Simulation summary

LDA on r2SCAN+rVV10 geometries run on La in place of Zr at the 180° domain wall on (100) in polar orthorhombic (Pca21) ZrO2, with the tetragonal pattern reversed and the polar layers in register, charge -1, defect at (0, 0, 0) of the non-polar parent's cell, one defect per 51 Å² of wall (remark: not checked against measurements; uncorrected for its images' field, which can attract the wall) finished: binding energy of the defect to the domain wall, positive for attraction = 0.359 eV, abs(E_domain 1 − E_domain 2) of the defect = 0.001 eV
PBEsol (partly with r2SCAN force constants) + T-matrix and Boltzmann transport run on corundum (aluminum(III) oxide), interstitial P (P_i), charge state +3, free-carrier scattering neglected, directionally averaged (remark: the same calculation in r2SCAN missed its lab check on dopants that give free carriers; the defect's scattering is probably a little low) finished: threshold defect concentration (10% decrease in lattice thermal conductivity κ_lat, 300 K) = 2.1e+19 cm⁻³, threshold defect concentration (50% decrease in lattice thermal conductivity κ_lat, 300 K) = 3.6e+20 cm⁻³
CCSD(T)//PBE0-D3(BJ) run on gas-phase reaction MgCp(iPr) → MgCp + iPr (remark: not checked against measurements) finished: bond dissociation energy at 298 K (as an enthalpy) = 221.7 kJ/mol
HSE06 on r2SCAN+rVV10 geometries run on tetragonal (P42/nmc) Hf0.5Zr0.5O2 with Ga on 6.25% of the cation sites and compensating vacancies on 1.56% of the O sites, clamped to the polar phase's (001) plane at -3% biaxial strain, in its own lowest orientation, one quasi-random Hf15Zr15Ga2O63 cell (remark: not checked against measurements) finished: HOMO energy relative to the polar Pca2_1 film, anion-aligned = -0.14 eV, conduction band edge relative to that of the polar Pca21 film, with levels aligned at the anions = 0.25 eV
RPBE on rescaled r2SCAN geometries run on elemental rhodium in Fm-3m, free-standing 0.76 nm thick (100) film, 4-atomic-layer slab, ordered H adsorption on the top side at a coverage of 6.9 × 10¹⁴ atoms/cm², conduction along [011] at 300 K (remark: not checked against measurements; functionals differ widely on its moments) finished: ballistic Landauer conductance per width = 17.9 G₀/nm, ballistic conductance per unit area = 1.80 ×10¹⁵ S/m², ballistic conductance per unit area relative to bulk = 0.795, conductivity normalised by its bulk value at the same constant τ = 0.472, ballistic conductance relative to the clean film along the same crystal direction = 0.894
CCSD(T)//ωB97X-D3(BJ) run on protolytic elimination of HCl from AlCl3 + HI to form AlCl2I in the gas phase (remark: the same calculation in ωB97M-V missed its lab check on activation energies; the saddle lies below the separated products; its basis overbinds saddles with such heavy atoms, so the barrier is probably too low) finished: Δ‡H at 298 K (singlet PES, referenced to separated reactants) = 2.6 kJ/mol
r2SCAN+rVV10 run on m-HfO2 (-111) slab in vacuum (P21/c, 2 cation layers), 44 Å² surface cell, 4 × (one O swapped for 2 F) on each of the top and bottom faces (remark: not checked against measurements; it may have no barrier to the lower form; only metastable) finished: cation layer 1 effective coordination number (layers numbered from the surface, mean of top and bottom) = 6.4
GGA-PBEsol run on niobium trialuminide in I4/mmm, randomly placed Al atoms on Nb sites, D0₂₂ structure, 3.1 defects per 100 lattice sites, i.e. 12% of the Nb sublattice finished: minimum Nb–Nb nearest-neighbor distance = 3.76 angstrom, d_min(Nb–Al) = 2.68 angstrom, minimum Al–Al nearest-neighbor distance = 2.67 angstrom
rev-vdW-DF2//r2SCAN+rVV10 run on H-passivated GaN(0001), except at the reaction site, reaction SiH4(g) + NH2* → NH(SiH3)* + H2(g) (exchange with a surface group; the two bonds swap partners) at a surface Ga atom, three out of four top-layer atoms carry H, as does an Ga next to the site, 1.05 nm² simulation cell (remark: not checked against measurements; a higher saddle may lie on the way; the saddle covers only a later part of the step; the surface rearranged as it relaxed) finished: activation energy from the start of the reaction path = 1.15 eV, transition-state energy relative to the separated reactants = -0.32 eV, energy barrier of the reverse surface reaction, from adsorbed products = 0.34 eV
PW6B95-D3(BJ)//ωB97X-D3(BJ) run on the gas-phase protolysis Cu(Me-amd) + HI → CuI + HMe-amd, HMe-amd: N,N'-dimethylacetamidine, Me-amd: N,N'-dimethylacetamidinate (remark: the same calculation in ωB97M-V missed its lab check on transition metals' reaction enthalpies) finished: ΔH_rxn at 298 K = -120.8 kJ/mol
LDA + Landauer transport run on Co at the (10-12)[1-210] symmetric tilt grain boundary in hcp Ru, substituting for Ru, 5.84 solute atoms per nm² (remark: the same calculation in r2SCAN missed its lab check on pure metals' clean boundaries; what a magnetic solute adds depends strongly on the functional; the functionals differ on the solute's moment; may not be converged) finished: spin-up specific resistance = 0.953 fΩ m², spin-down channel area-specific resistance = 0.964 fΩ m²
r2SCAN+rVV10 run on a shorted capacitor of polar (Pca21) Hf0.5Zr0.5O2 (001) between NbN(001) electrodes, 8 cation planes thick, ordered alloy, rock-salt NbN strained to fit the film, abrupt single-domain model, polarization counted from cubic fluorite (remark: not checked against measurements; the electrode is strained by up to 6.6%; the film became distorted at an interface) finished: out-of-plane polarisation at the film centre normalised to the bulk value = 79 %
ωB97X-D3(BJ) run on the product complex of the gas-phase ligand exchange PtCl2(CO)2 + AlH3 → PtHCl(CO)2 + AlH2Cl, singlet finished: d(Pt–Cl) for the bond broken by the reaction = 3.40 angstrom, Mayer bond order of the Pt–Cl bond broken in the reaction = 0.05, d(Al–H) for the bond broken by the reaction = 2.71 angstrom, Mayer bond order of the Al–H bond broken in the reaction = 0.05, distance between the Pt and H atoms that become bonded in the reaction = 1.57 angstrom, Mayer bond order (MBO) of the Pt–H bond created during the reaction = 0.81
scalar-relativistic r2SCAN run on an isolated pair of neutral Si and La atoms, lowest electronic state found, classical scattering by the repulsive part of the potential, La striking Si at rest, by laboratory energy (remark: not checked against measurements) finished: cross-section for nuclear stopping at an energy of 595 eV = 756 eV Å², cross-section for nuclear stopping at an energy of 1784 eV = 1300 eV Å², cross-section for nuclear stopping at an energy of 5946 eV = 2120 eV Å², cross-section for nuclear stopping at an energy of 17838 eV = 3030 eV Å²
r2SCAN + T-matrix and Boltzmann transport run on C in Fd-3m, Sb on C's site, charge +1, no free-carrier scattering, 1e20 defects/cm³ (remark: this method missed its lab check on dopants that give free carriers) finished: average inverse phonon lifetime due to defects at 4 THz = 8.7 ns⁻¹, average inverse phonon lifetime due to defects at 6 THz = 480 ns⁻¹, average inverse phonon lifetime due to defects at 8 THz = 290 ns⁻¹, average inverse phonon lifetime due to defects at 12 THz = 76 ns⁻¹, average inverse phonon lifetime due to defects at 16 THz = 110 ns⁻¹, average inverse phonon lifetime due to defects at 24 THz = 110 ns⁻¹
PBEsol on r2SCAN geometries run on pristine Cu(111) after an uptake of 1.5 F atoms nm⁻², recoil ejection of CuF from the surface, kick along the outward normal to the group CuF as a whole with ligands that it shared with its neighbours, which has 9 Cu-Cu and 2 F-Cu bonds to the surface and whose Cu lies 1.40 Å below the highest atom, 0.66 nm² cell at 0 K (remark: the same calculation in r2SCAN missed its lab check on differences between elements' cohesive energies) finished: frozen-fragment dissociation energy for loss of neutral CuF = 5.30 eV